Computed values

| Compound | Symmetry | Case | Method | First-inflection energy of the boron K absorption edge with the HSE06 hybrid functional [eV] | Energy of the first absorption maximum at the boron K edge calculated with HSE06 [eV] | First-peak cross-section of the B K-edge XANES (HSE06) [Mb] | Energy of the strongest B K-edge peak (HSE06) [eV] |
|---|---|---|---|---|---|---|---|
| BaBOF3 | P21/c, #14 | element: B, hole: whole | HSE06, with a whole hole | 196.8 | 197.2 | 10.533 | 197.2 |